Computed values

BaF2(111), reaction Ba* + pyridine(g) → Ba(py)* (py = pyridine) at a top Ba atom (originally bonded to 7 F), 1.48 nm² cell by HSE06-D3(BJ)//r2SCAN+rVV10 (remark: not checked against measurements) -> reaction energy of the ligand's uptake -0.62 eV
bare Au(111) surface, surface Au atom (bonded to 9 Au, and to Si of the adsorbate; 0.1 Å above the adsorbate-free surface's top heavy atom) beside the adsorbed product of the step SiH2Cl2 → SiH2Cl* + Cl*, θ = 0.86 nm⁻² by RPBE ΔSCF on r2SCAN+rVV10 geometries (remark: its lab check passed, but had no case like this; the real surface's full reconstruction is left out; the product may have lower forms) -> core-level Au 4f7/2 binding energy (from the Fermi level, calibrated to one measured line) 84.27 eV, core-level Au 4f7/2 binding-energy shift (relative to the substrate's own line) 0.32 eV
monoclinic HfO2 in P21/c, Al on Hf's site next to Lu on Hf's site, charge -1, spin 1/2, about C1 symmetry, nucleus: Hf with 7 O at 2.02 to 2.30 Å, 2.14 Å from the atom with the most spin by DD-PBE0 on HSE06 geometries (remark: this charge is never the stable one) -> net spin on the atom (in its Voronoi cell) -0.016 electrons
zinc blende boron monophosphide, substitutional W on the B site, charge 0, 1 unpaired e⁻, defect conc. 1E20/cm³ by r2SCAN + T-matrix and Boltzmann transport (remark: this method missed its lab check; leaves out scattering by the defect's spin or reorientation; rough, as its electronic state depends on the k-points; the force constants are rough; sensitive to a small gap between the defect's levels) -> lattice thermal conductivity at 200 K 139 W/(m K), lattice thermal conductivity at 400 K 87.0 W/(m K), lattice thermal conductivity at 600 K 67.8 W/(m K)
a Si dangling bond (backed by three Si) with added Br near the interface of SiO2 on Si0.75Ge0.25(001) strained to Si, 0.8 Å into the Si0.75Ge0.25 from interface 2 by r²SCAN (remark: one site in one model; shallow levels aren't counted; a lower structure may be missing) -> stable charge across the gap of Si0.75Ge0.25 0.00 e
bond-breaking step CH3CH2I* → CH3CHI* + H* on oxygen-precovered molybdenum (110), 10.7 O nm⁻², surface cell area 1.12 nm² by RPBE//rev-vdW-DF2 (remark: the layer rearranges into a higher form than its reference, and a lower one may exist; an adsorbed state may be short-lived; the layer rearranges into a lower form than its reference; the layer has a lower arrangement that the search missed; further bonds break past the saddle) -> reverse activation barrier from the separately adsorbed products 0.65 eV
Nb4N3 in #139, migration of the F interstitial, resting state: F_N + kicked-out N by r2SCAN+rVV10 on rescaled r2SCAN geometries (remark: not checked against measurements; the lowest interstitial has a host atom off its site, which may take a high barrier to reach) -> migration barrier for diffusion in three dimensions (without zero-point energy) 3.20 eV, migration barrier for diffusion in three dimensions (with zero-point energy from r2SCAN) 3.22 eV
bare Ta(110) surface, Cl atom (bonded to 4 Ta of the surface) of reacted TaCl5 (split into Cl3Ta (on Ta) and 2 × Cl (on Ta)), θ = 0.81 nm⁻² by r2SCAN on r2SCAN+rVV10 geometries (remark: other products may be lower) -> Bader charge of Cl (ground state) -0.72 e, Bader charge of Cl (with the core hole, counting its charge) -0.16 e, adsorbate's gain of Bader electrons with the core hole (which overstates the charge transfer) 0.51
wurtzite aluminium nitride, pair made of substitutional Si on the Al site and substitutional Ti on the Al site, charge -1, spin 3/2, about C1 symmetry, nucleus: Al with 4 N at 1.82 to 1.91 Å, 3.32 Å from the atom with the most spin by DD-PBE0 on HSE06 geometries -> quadrupole coupling eQVzz/h of ²⁷Al -6.23 MHz, net spin on the atom (in its Voronoi cell) 0.013 electrons
isolated TiO2(101) slab of 6 cation layers cleaved from bulk anatase (I41/amd), 2×1 cell, bare, 2 Sc on Ti sites and 1 O vacancy per 39 Å² cell, dopants in the middle layers by PBEsol on r2SCAN+rVV10 geometries (remark: not checked against measurements) -> solution energy (taking up bixbyite Sc2O3 and giving off rutile TiO2) 0.834 eV per Sc, magnitude of the change on doping in the vacuum-level step 0.20 eV
reaction NiCp(NO)* → Ni(NO)* + (Cp)* on Ni/Si-terminated NiSi(111) precovered with 5.2 CH3 per nm², surface cell area 1.16 nm² by harmonic transition-state theory on optB88-vdW//rev-vdW-DF2 (remark: the same calculation in rev-vdW-DF2 missed its lab check on clean surfaces' barriers; the layer rearranges into a higher form than its reference, and a lower one may exist; a lower path may have been missed; may be too fast, as any rise to the separated fragments isn't counted) -> log10 of the reaction probability per collision from the gas (300 °C, if the layer doesn't block it) -11.3
reaction SiH4* → SiH3* + H* on Si-terminated NbSi2(10-12) precovered with 7.8 CH3O per nm², surface cell area 1.53 nm² by RPBE//rev-vdW-DF2 (remark: the surface itself rearranges; an adsorbed state may be short-lived; it may split as it lands; the layer rearranges into a higher form than its reference, and a lower one may exist; no saddle was found on the path) -> energy of the proposed path's top above the adsorbed reactant 1.21 eV
rutile GeO2 in P42/mnm, Mo on Ge's site, net spin 2 μB at charge 0 and 3 μB at charge -1 by HISS (remark: this method missed its lab check) -> transition level above valence band (0/-1) 4.13 eV, transition level below conduction band (0/-1) 0.90 eV
cubic boron nitride, substitutional vanadium on the B site, q = -1, S = 3/2, approximately C_3v symmetry by DD-PBE0 on HSE06 geometries -> net spin on all the B atoms 0.43 electrons, net spin on all the N atoms 0.34 electrons, net spin on all the V atoms 2.23 electrons
adsorbed Na monomer on TiN(111) with a full NH overlayer that continues the N sublattice by transition-state theory on rev-vdW-DF2 with r2SCAN+rVV10's prefactor (remark: the same calculation in r2SCAN+rVV10 missed its lab check on barriers; an idealized termination) -> rate per path of hopping in the easiest direction (25 °C) 1.5e+08 s⁻¹, rate per path of hopping in the easiest direction (100 °C) 1.2e+09 s⁻¹, rate per path of hopping in the easiest direction (250 °C) 1.4e+10 s⁻¹, rate per path of hopping in the easiest direction (400 °C) 5.3e+10 s⁻¹
θ-aluminium oxide, pair made of substitutional N on the O site and an Al vacancy, charge 0, spin 1, on the Al site with 4 O at a mean 1.77 Å and the O site with 3 Al at a mean 1.83 Å, about Cs symmetry, nucleus: O with 3 Al at 1.76 to 1.89 Å, 2.35 Å from the atom with the most spin, mean of 2 alike by HSE -> principal ¹⁷O hyperfine value (smallest in size) -7.43 MHz, principal ¹⁷O hyperfine value (middle in size) -8.58 MHz, principal ¹⁷O hyperfine value (largest in size) -21.5 MHz, core-polarization part of the isotropic ¹⁷O hyperfine coupling 3.68 MHz
Si0.5Ge0.5(100)-(2×1), with one Cl on each dimer atom, etch step (*Si)SiCl3 + *Ge-Cl → *Si-*Ge + SiCl4(g), where the two that stay were already bonded before the step (SiCl4 leaving, with a neighbour's Cl; once the site has reacted with 2 HCl), at the Si that starts bonded to Cl at 2.04, Cl at 2.04, Cl at 2.04 and Si at 2.38 Å, whose 2.38 Å bond breaks, 1.22 nm² cell by transition-state theory on rev-vdW-DF2//r2SCAN+rVV10 (remark: r2SCAN+rVV10 missed its lab check on barriers; includes the strain of a crowded layer; one random arrangement of the alloy) -> log10 of the rate constant of crossing the barrier in s⁻¹ (25 °C) -6.9, log10 of the rate constant of crossing the barrier in s⁻¹ (250 °C) 1.7, log10 of the rate constant of crossing the barrier in s⁻¹ (600 °C) 6.4
amorphous indium gallium oxide with an atomic In:Ga ratio of 1:1, O atom (bonded to 3 Ga at 1.86 to 1.97 Å), pristine structure from quench run 6 by r²SCAN (remark: such values missed their lab check; a learned potential made the glass) -> quadrupole coupling C_Q of ¹⁷O 5.22 MHz, field-gradient asymmetry η 0.39
reaction AlH(EtCp)* → AlH* + (EtCp)* on Al/Ru-terminated RuAl(110) by optB88-vdW//rev-vdW-DF2 (remark: the same calculation in rev-vdW-DF2 missed its lab check; an adsorbate's ring lies on the surface, and has nearly left its metal) -> activation barrier from the adsorbed reactant 0.56 eV
pre-reaction complex of the gas-phase ligand exchange NiCl2 + GeH4 → NiHCl + GeH3Cl, triplet electronic state by PBE0-D3(BJ)//ωB97X-D3(BJ) (remark: not checked against measurements) -> enthalpy at 298 K relative to the separated reactants -30.4 kJ/mol
uncharged 180° domain wall in an SnS-type monolayer of Sn2SSe (Sn and S above, Sn and Se below), initialized with the wall between two rows, supercell of 6 cells with two walls by LDA (remark: not checked against measurements; the wall may be at a saddle, and functionals differ widely) -> wall energy (negative if stripes are preferred) 7.63 meV/Å, peak polar displacement between the walls as a share of the uniform layer's 0.52
α-cristobalite SiO2(101) with 4.9 single silanols per nm², band of the Si-O stretch of OH bonded to Hf and Si (one mode per cell) at the reacting site after the step Si-O-H* + HfCl4 → Si-O-HfCl3* + HCl (earlier: SiCl4 binds at O-H and loses Cl as HCl, then H2O replaces the grafted group's Cl with OH, releasing HCl (three times)), 1.6 nm² cell by GGA-PBEsol (remark: not checked against measurements; the product may have lower forms; rough, from few k-points) -> infrared intensity (per cell, summed over both in-plane directions) 84 km/mol
monoclinic (P21/c) ZrO2 with Y on 6.25% of the cation sites and Cl on 3.12% of the anion sites, stress-free, one quasi-random Zr30Y2O62Cl2 cell by r2SCAN+rVV10 -> mean Bader charge of Y 2.24 e, mean Bader charge of Zr 2.67 e, mean Bader charge of O -1.34 e, mean Bader charge of Cl -0.71 e
a-InGaZnO (In:Ga:Zn = 2:3:1), O atom (of a hydroxyl; neighbours In at 2.29 Å (which has 6 O), In at 2.38 Å (5 O), In at 2.41 Å (6 O); H at 0.983 Å; 0.98 Å from the defect) at interstitial H (charge -1; as a hydroxyl; nearest metals Ga at 2.3 Å, In at 2.8 Å, In at 2.8 Å, In at 2.9 Å and Ga at 2.9 Å) by LAK on r2SCAN geometries (remark: such values missed their lab check; a learned potential made the glass; metals trap two of the electrons, and in HSE06 such forms are almost never as stable as charge +1; includes a lasting rearrangement of the glass) -> quadrupole coupling C_Q of ¹⁷O -5.76 MHz, field-gradient asymmetry η 0.39
gaseous Co(NH2), name: amidocobalt by G0W0@ωB97X-D3(BJ)//ωB97X-D3(BJ) (remark: not checked against measurements; spin-contaminated) -> binding energy of occupied level 13 (counted from the highest, with levels of like energy grouped) 15.2 eV, binding energy of occupied level 14 (counted from the highest, with levels of like energy grouped) 24.9 eV
vapor-phase conversion of SiHCl3 and BBr3 into SiHBrCl2 and BBr2Cl by exchange of ligands by ωB97X-D3(BJ) -> Si-Cl distance (reacting bond in the first reactant) 2.03 Å, Si-Cl Mayer bond order (reacting bond in the first reactant) 1.22, Hirshfeld charge on the Si in the first reactant 0.35 e, B-Br distance (reacting bond in the second reactant) 1.89 Å, B-Br Mayer bond order (reacting bond in the second reactant) 1.38, Hirshfeld charge on the B in the second reactant 0.09 e
gaseous GaMe(NMe2)2, name: bis(dimethylamido)(methyl)gallium by G0W0@ωB97X-D3(BJ)//ωB97X-D3(BJ) (remark: not checked against measurements) -> binding energy of occupied level 2 (counted from the highest, with levels of like energy grouped) 8.6 eV, binding energy of occupied level 3 (counted from the highest, with levels of like energy grouped) 10.5 eV, binding energy of occupied level 4 (counted from the highest, with levels of like energy grouped) 11.1 eV, binding energy of occupied level 5 (counted from the highest, with levels of like energy grouped) 12.7 eV, binding energy of occupied level 6 (counted from the highest, with levels of like energy grouped) 13.0 eV, binding energy of occupied level 7 (counted from the highest, with levels of like energy grouped) 13.5 eV
the aqueous reaction Si(CH3)3(NHSiF3) + H3PO4 → Si(CH3)3(NH2) + SiF3(OP(O)(OH)2), undissociated molecules at 1 mol/L in pure water, no explicit solvent by r2SCAN-D4/SMD//B3LYP-D4 (remark: checked against only a few measurements) -> Gibbs energy of reaction at 25 °C 2.7 kJ/mol
amorphous ZrB2 with one Zr atom replaced by Na, avg. over sites by r²SCAN (remark: a learned potential made the glass) -> Bader charge of Na 0.78 e, Bader volume of Na 7.1 Å³, magnetic moment of Na 0 μB, distance from Na to its nearest atom 2.46 Å
a-InGaZnO (In:Ga:Zn = 10:1:1), O atom (bonded to 2 In, 1 Ga and 1 Zn; 2.96 Å from the defect) at an O vacancy holding one H (charge +1; as H on metal; the missing O was bonded to 2 In and 1 Ga; nearest metals Ga at 2.0 Å, In at 2.3 Å, In at 2.7 Å, Zn at 3.7 Å and Ga at 3.8 Å) by r²SCAN (remark: such values missed their lab check; a learned potential made the glass) -> quadrupole coupling C_Q of ¹⁷O 1.45 MHz, field-gradient asymmetry η 0.79
cadmoselite (cadmium(II) selenide), substitutional Rh on the Cd site by r2SCAN+rVV10 with HSE06 band edges -> zero phonon line (electron capture at charge +1) 1.14 eV, relaxation energy (electron capture at charge +1) 0.26 eV, mean phonon energy (electron capture at charge +1) 21 meV, lower bound on the Huang Rhys factor (electron capture at charge +1) 12.5, classical barrier to nonradiative capture (electron capture at charge +1) 0.75 eV, emission width at 300 K (electron capture at charge +1) 0.28 eV
SiH3SiH2 adsorbed on the Si-terminated TaSi2(10-12) surface pre-covered by 9.2 Cl nm⁻², surface cell area 1.53 nm² by rev-vdW-DF2 (remark: this method missed its lab check on clean surfaces; the surface itself rearranges; the layer rearranges into a higher form than its reference, and a lower one may exist; the layer has a lower arrangement that the search missed; may include a further rebuilding of the surface; the layer is metastable; the clean surface was searched harder than the layer) -> change in adsorption energy from the clean surface (positive if weaker) 2.01 eV